PBEsol gives K at the Cs position (18-fold site) in monoclinic Cs2PdBi2 (C2/c) (1/12 substitution) a ΔE_sub of 0.27 eV. HSE06 gives I substituting for Te in Sc6OsTe2 (P-62m) (1 in 6) (remark: doubtful: it includes the strain energy of another functional's geometry) a ΔE_sub of 1.60 eV. PBEsol predicts that As substituting for O (site 2 of 2) in PdSO4 (C2/c) (1 in 32) has a ΔE_sub of 2.91 eV. PET-OMat-S (machine-learned potential) predicts that Fe at the Mn position in cubic HfMn4Al (F-43m) (1/16 substitution) has a ΔE_sub of 0.02 eV. rVV10 gives Sb at the S position in orthorhombic MoSTe (Pnma) (1/8 substitution) a ΔE_sub of 2.35 eV. PET-OMAD-S (machine-learned potential) predicts that Sn at the Si position in tetragonal Ge9Si (I-4) (1/4 substitution) has a ΔE_sub of 0.22 eV. r2SCAN+SOC gives Mg at the Ti position in tetragonal TiAgZn6 (P4/mmm) (1/4 substitution) (remark: doubtful: it includes the strain energy of another functional's geometry) a ΔE_sub of 1.00 eV. HSE06 gives Sb at the Te position in trigonal Cd2HgSe2Te (P3m1) (1/4 substitution) (remark: doubtful: it includes the strain energy of another functional's geometry) a ΔE_sub of 1.25 eV. MACE-MPA-0 (machine-learned potential) gives Co at the Ni position (site 1 of 2) in tetragonal Ni2CuAl (I-4m2) (1/16 substitution) a ΔE_sub of 0.49 eV. r2SCAN+SOC gives substitutional Zr (12-fold site) in beta-tungsten (1/32 substitution) (remark: doubtful: it includes the strain energy of another functional's geometry) a ΔE_sub of 1.35 eV. PBEsol gives Cl at the Se position (site 2 of 8) in triclinic V9Se8 (P1) (1/16 substitution) a ΔE_sub of 0.78 eV. PBEsol gives In at the Ge position (site 1 of 3) in orthorhombic La2Cu3MnGe4 (C222) (1/12 substitution) a ΔE_sub of 0.59 eV. r2SCAN+rVV10 predicts that W at the vanadium position in tetragonal NbVFe2 (P4/mmm) (1/8 substitution) (remark: doubtful) has a ΔE_sub of 0.70 eV. rev-vdW-DF2 gives Se at the Te position (site 2 of 2) in trigonal Sn2AsTe (P-3m1) (1/9 substitution) (remark: doubtful: it includes the strain energy of another functional's geometry) a ΔE_sub of -0.27 eV. r²SCAN predicts that Cd at the Ga position (3-fold site) in monoclinic Ga2B5N6As (Cm) (1/6 substitution) (remark: doubtful) has a ΔE_sub of 2.60 eV. LDA predicts that P substituting for S (next to 3 Pt) in Sn2PtS2Se4 (P3m1) (1 in 8) (remark: doubtful: it includes the strain energy of another functional's geometry) has a ΔE_sub of 0.58 eV. HSE06 predicts that S at the N position in rhombohedral YTaN2 (R-3m) (1/14 substitution) has a ΔE_sub of 1.70 eV. r2SCAN+rVV10 gives Bi at the W position (site 1 of 2) in triclinic NbW2MoS8 (P1) (1/6 substitution) a ΔE_sub of 4.85 eV. PBEsol predicts that Na substituting for Ca in BaCaMg (C2/m) (1 in 12) has a ΔE_sub of 0.12 eV. rMS-RPBEl predicts that O at the S position (next to 4 Sn and 2 Sr) in orthorhombic SrSnS2 (Pmc21) (1/16 substitution) (remark: doubtful: it includes the strain energy of another functional's geometry) has a ΔE_sub of -0.81 eV. MACE-MPA-0 (machine-learned potential) gives B at the Cu position in roquesite (copper indium sulfide) (1/8 substitution) a ΔE_sub of 2.10 eV. LDA gives Sn at the As position (site 2 of 5) in triclinic In4Al3P2As5 (P1) (1/10 substitution) (remark: doubtful: it includes the strain energy of another functional's geometry) a ΔE_sub of 1.49 eV. SOGGA predicts that Cu at the Ni position (site 1 of 2) in tetragonal RuPtNi2Al4 (P4/mmm) (1/8 substitution) has a ΔE_sub of 0.81 eV. mBEEF gives P at the S position in orthorhombic NaCNS (Pnma) (1/8 substitution) (remark: doubtful: it includes the strain energy of another functional's geometry) a ΔE_sub of 2.21 eV. r²SCAN gives P at the S position (site 3 of 5) in a sheet of Hf2Zr2S5Te3 (1/15 substitution) (remark: doubtful) a ΔE_sub of 2.14 eV. r²SCAN gives Co at the Ni position in hexagonal NbNiB (P-62m) (1/9 substitution) a ΔE_sub of 0.01 eV. optB88-vdW gives Cu at the Zn position (site 2 of 2) in triclinic Cd2ZnTe3 (P1) (1/4 substitution) (remark: doubtful: it includes the strain energy of another functional's geometry) a ΔE_sub of 1.12 eV. r2SCAN+SOC predicts that Cd substituting for Ag in Zr4Ag (I4/mmm) (1 in 5) (remark: doubtful: it includes the strain energy of another functional's geometry) has a ΔE_sub of -0.05 eV. PBEsol gives Pb at the Ir position in rhombohedral Sr4IrO6 (R-3c) (1/4 substitution) a ΔE_sub of 0.26 eV. r2SCAN+SOC predicts that Nb at the Mo position in monoclinic VMoSb4 (Cm) (1/6 substitution) (remark: doubtful: it includes the strain energy of another functional's geometry) has a ΔE_sub of -0.95 eV. PBEsol gives La at the Lu position in cubic Lu3TlC (Pm-3m) (1/24 substitution) a ΔE_sub of 1.03 eV. HSE06 gives Ge at the As position (site 1 of 2) in triclinic AsTeS2 (P1) (1/8 substitution) (remark: doubtful: it includes the strain energy of another functional's geometry) a ΔE_sub of 1.28 eV.